crystal & symmetry & system & method & remark & result \\
\hline
NbC & Fm-3m & Pt migration by the vacancy mechanism, on Nb's site, paired with a vacancy of Nb & RPBE on r2SCAN geometries & not checked against measurements; the ideal crystal is unstable in this method; activation energies built on it missed their lab check & migration barrier (in all three dimensions) 3.52 eV; top of the highest hop in which the guest moves (above the lowest guest-vacancy pair) 3.52 eV \\
TiSi & Pnma & interstitial Sn (Sn_i) diffusion, a > c > b & optB86b-vdW on r2SCAN geometries & not checked against measurements & migration barrier (along [100]) 2.16 eV; migration barrier (in all three dimensions) 2.85 eV; solution energy at the highest saddle (against bulk Sn) 7.73 eV; energy of the true interstitial above the lowest form, where it takes a host atom's site 2.38 eV; migration barrier as a true interstitial, never resting on a host atom's site 0.60 eV \\
c-BN & - & diffusion of B-site Be via B vacancies, path: the lowest for long-range travel, charge -4 & PBEsol & the pair may not be bound; not checked against measurements & migration barrier 3.29 eV; migration volume (positive if pressure raises the barrier) 0.7 Å³; slope of the migration barrier with tensile biaxial strain in the (001) plane (minimum over orientations) -136 meV/%; slope of the migration barrier with tensile biaxial strain in the (001) plane (maximum over orientations) 133 meV/%; slope of the migration barrier with tensile strain under uniaxial stress along [110] (minimum over orientations) -87 meV/%; slope of the migration barrier with tensile strain under uniaxial stress along [110] (maximum over orientations) 74 meV/% \\
HfB2 & P6/mmm & Sn migration by the interstitial mechanism & RPBE on r2SCAN geometries & not checked against measurements & migration barrier (within the (001) plane) 3.05 eV; upper bound on the migration barrier (in all three dimensions) 6.08 eV; energy of the true interstitial above the lowest form, where it takes a host atom's site 5.29 eV; migration barrier as a true interstitial, never resting on a host atom's site 0.91 eV \\
cubic BAs & - & interstitial Cl (Cl_i) diffusion, path: the lowest for long-range travel, charge -1 & PBEsol & not checked against measurements & migration barrier 1.45 eV; migration volume (positive if pressure raises the barrier) -0.9 Å³; slope of the migration barrier with tensile biaxial strain in the (001) plane (minimum over orientations) -32 meV/%; slope of the migration barrier with tensile biaxial strain in the (001) plane (maximum over orientations) 99 meV/%; slope of the migration barrier with tensile strain under uniaxial stress along [110] (minimum over orientations) -35 meV/%; slope of the migration barrier with tensile strain under uniaxial stress along [110] (maximum over orientations) 132 meV/% \\
WSi2 & I4/mmm & Fe migration by the vacancy mechanism, on W's site, paired with a vacancy of W & r²SCAN & not checked against measurements; an upper bound; activation energies built on it missed their lab check & migration barrier (within the (001) plane) 7.14 eV; upper bound on the migration barrier (in all three dimensions) 8.00 eV; top of the highest hop in which the guest moves (above the lowest guest-vacancy pair) 5.51 eV \\
TaC & Fm-3m & vacancy-mediated migration of Be, on the Ta sublattice, in a pair with one Ta vacancy & r²SCAN & not checked against measurements; the lowest pair isn't fully relaxed; activation energies built on it missed their lab check & migration barrier (in all three dimensions) 4.13 eV; top of the highest hop in which the guest moves (above the lowest guest-vacancy pair) 4.13 eV \\
TaB2 & P6/mmm & interstitial Ge (Ge_i) diffusion & PBEsol on r2SCAN geometries & not checked against measurements & migration barrier (within the (001) plane) 3.11 eV; upper bound on the migration barrier (in all three dimensions) 3.71 eV; solution energy at the highest saddle (against bulk Ge) 12.94 eV; energy of the true interstitial above the lowest form, where it takes a host atom's site 3.22 eV; migration barrier as a true interstitial, never resting on a host atom's site 0.47 eV \\
Si vacancy on the Si-terminated C49-TiSi2(021) surface & - & surface atoms displaced to the lowest-energy structure found in the as-cut cell & PBEsol & the same calculation in r2SCAN missed its lab check on pure metals' adatoms; its lowest form is 2 × Si vacancy plus Si adatom; may depend on the cell's size; uses lower magnetic states in which it wasn't relaxed & migration barrier (along [100]) 0.39 eV; activation energy of diffusion, formation plus migration (along [100], stoichiometric crystal at 300 °C) 0.57 eV; migration barrier counted from the lowest metastable state on its path (along [100]) 0.25 eV \\
zinc blende GaAs & F-43m & interstitial Zn (Zn_i) diffusion, path: the lowest for long-range travel, charge 0 & HSE06 & - & migration barrier 1.32 eV \\
Ti & P6_3/mmc & vacancy-mediated migration of Hf, on the Ti sublattice, in a pair with one Ti vacancy & PBEsol on r2SCAN geometries & not checked against measurements; a structure wasn't relaxed in its final electronic state & migration barrier (within the (001) plane) 0.53 eV; upper bound on the migration barrier (in all three dimensions) 0.53 eV; top of the highest hop in which the guest moves (above the lowest guest-vacancy pair) 0.31 eV; solute-vacancy binding energy (positive if they attract) 0.10 eV \\
Nb2N & P-31m & interstitial In (In_i) diffusion & RPBE on r2SCAN geometries & not checked against measurements; a lower, disordered structure isn't counted & migration barrier (within the (001) plane) 0.63 eV; migration barrier (in all three dimensions) 1.79 eV; solution energy at the highest saddle (against bulk In) 9.21 eV; energy of the true interstitial above the lowest form, where it takes a host atom's site 0.08 eV; migration barrier as a true interstitial, never resting on a host atom's site 0.55 eV \\
TiB2 & P6/mmm & interstitial Sn (Sn_i) diffusion & r²SCAN & not checked against measurements; a lower path may be missing & migration barrier (within the (001) plane) 3.53 eV; upper bound on the migration barrier (in all three dimensions) 4.71 eV; migration barrier as a true interstitial, never resting on a host atom's site 4.75 eV \\
alpha-quartz GeO2 & P3121 & La migration by the interstitial mechanism, path: the lowest for long-range travel along one line, charge +3 & HSE06 & not checked against measurements & migration barrier 0.41 eV \\
diffusion of the pair of substitutional S and a vacancy on Si sites along the coincidence interface of C54 TiSi2(001) with two sheets of graphene & - & matched at 1:4 surface cells, rotated by 0.1°, graphene strained by -2.8% and -3.4%, with a the shortest axis and c the longest & rev-vdW-DF2 & the same calculation in r2SCAN missed its lab check; an idealized interface & migration barrier (along [110]) 2.37 eV; migration barrier (in the plane, perpendicular to [110]) 2.37 eV; migration barrier in the easiest direction minus the bulk's 1.56 eV; migration barrier in the easiest direction minus the bulk's, plus the segregation energy -1.11 eV \\
Ni2Si & Pnma & Fe migration by the interstitial mechanism, axes b < a < c & RPBE on r2SCAN geometries & not checked against measurements & migration barrier (along [010]) 0.64 eV; migration barrier (within the (001) plane) 0.68 eV; migration barrier (in all three dimensions) 0.72 eV; solution energy at the highest saddle (against bulk Fe) 3.78 eV; energy of the true interstitial above the lowest form, where it takes a host atom's site 0.29 eV; migration barrier as a true interstitial, never resting on a host atom's site 1.07 eV \\
Mo3Si & Pm-3n & Mo diffusion via vacancies, host-atom diffusion & r²SCAN & not checked against measurements; an upper bound; activation energies built on it missed their lab check & migration barrier (in all three dimensions) 3.27 eV \\
HfC & Fm-3m & vacancy-mediated migration of Ir, on the Hf sublattice, in a pair with one Hf vacancy & PBEsol on r2SCAN geometries & not checked against measurements; activation energies built on it missed their lab check & migration barrier (in all three dimensions) 5.57 eV; top of the highest hop in which the guest moves (above the lowest guest-vacancy pair) 4.76 eV \\
Ta & P4_2/mnm & interstitial Rh (Rh_i) diffusion & r²SCAN & not checked against measurements; activation energies built on it missed their lab check & migration barrier (in all three dimensions) 1.34 eV \\
IrO2 & P4_2/mnm & vacancy-mediated migration of Cr, on the Ir sublattice, in a pair with one Ir vacancy & r²SCAN & not checked against measurements; activation energies built on it missed their lab check & migration barrier (in all three dimensions) 4.78 eV; top of the highest hop in which the guest moves (above the lowest guest-vacancy pair) 3.49 eV \\
diffusion of the interstitial F along the coincidence interface of Si-terminated NiSi2(111) with Ti-terminated TiN(111) & - & domain-matched at 7:12 surface unit cells, 10.9° twist, TiN carrying strains of -2.8% and -2.8% & PBEsol & the same calculation in r2SCAN missed its lab check; an idealized interface & migration barrier (along [-101]) 1.75 eV; migration barrier (along [1-21]) 1.75 eV; migration barrier in the easiest direction minus the bulk's 0.59 eV; migration barrier in the easiest direction minus the bulk's, plus the segregation energy -1.50 eV \\
TiRu & Pm-3m & vacancy-mediated migration of Cr, on the Ru sublattice, in a pair with one Ru vacancy & PBEsol on r2SCAN geometries & not checked against measurements; an upper bound; activation energies built on it missed their lab check & migration barrier (in all three dimensions) 4.16 eV; top of the highest hop in which the guest moves (above the lowest guest-vacancy pair) 3.55 eV \\
Ti3SiC2 & P6_3/mmc & vacancy-mediated migration of Y, on the Si sublattice, in a pair with one Si vacancy & RPBE on r2SCAN geometries & not checked against measurements; activation energies built on it missed their lab check & migration barrier (within the (001) plane) 0.91 eV; top of the highest hop in which the guest moves (above the lowest guest-vacancy pair) 0.91 eV \\
VN & P-6m2 & interstitial Cd (Cd_i) diffusion & r²SCAN & not checked against measurements & migration barrier (within the (001) plane) 1.45 eV; upper bound on the migration barrier (in all three dimensions) 1.74 eV; solution energy at the highest saddle (against bulk Cd) 17.42 eV \\
TaTiN2 & I4_1/amd & vacancy-mediated migration of Be, alloy with ordered site occupancy, diffusing atom at a N lattice site, forming a pair with a missing N atom & r²SCAN & not checked against measurements; activation energies built on it missed their lab check & migration barrier (along [010]) 2.54 eV; upper bound on the migration barrier (in all three dimensions) 2.94 eV; top of the highest hop in which the guest moves (above the lowest guest-vacancy pair) 2.04 eV \\
AlV2C & P6_3/mmc & vacancy-mediated migration of Hf, on the Al sublattice, in a pair with one Al vacancy & PBEsol on r2SCAN geometries & not checked against measurements; activation energies built on it missed their lab check & migration barrier (within the (001) plane) 0.88 eV; top of the highest hop in which the guest moves (above the lowest guest-vacancy pair) 0.86 eV \\
Mo2C & Pbcn & vacancy-mediated migration of K, replacing molybdenum, paired with a molybdenum vacancy, with a < c < b & RPBE on r2SCAN geometries & not checked against measurements; activation energies built on it missed their lab check & migration barrier (along [20-1]) 4.44 eV; upper bound on the migration barrier (in all three dimensions) 4.57 eV; top of the highest hop in which the guest moves (above the lowest guest-vacancy pair) 3.65 eV \\
AlAu & P2_1/m & Al interstitial, beta = 92° & r²SCAN & this method missed its lab check on diffusion in compounds; a lower path may exist; the path runs obliquely to this direction & migration barrier (across (001)) 0.76 eV; activation energy of diffusion, formation plus migration (across (001), stoichiometric crystal at 300 °C) 2.72 eV \\
diffusion of the pair of substitutional Cl and a vacancy on Si sites along the coincidence interface of tetragonal MoSi2(110) with N-terminated TiN(111) & - & domain-matched at 4:9 surface unit cells, 0.1° twist, TiN carrying strains of 0.9% and 0.6% & PBEsol & the same calculation in r2SCAN missed its lab check; an idealized interface & migration barrier (along [-111]) 2.58 eV; migration barrier (in the plane, perpendicular to [-111]) 2.58 eV; migration barrier in the easiest direction minus the bulk's 1.17 eV; migration barrier in the easiest direction minus the bulk's, plus the segregation energy -1.51 eV \\
IrSi & Pnma & Ge migration by the interstitial mechanism, axes b < a < c & optB86b-vdW on r2SCAN geometries & not checked against measurements; a lower, disordered structure isn't counted & migration barrier (along [010]) 0.96 eV; migration barrier (within the (100) plane) 1.46 eV; migration barrier (in all three dimensions) 1.61 eV; solution energy at the highest saddle (against bulk Ge) 3.29 eV; energy of the true interstitial above the lowest form, where it takes a host atom's site 0.62 eV; migration barrier as a true interstitial, never resting on a host atom's site 1.05 eV \\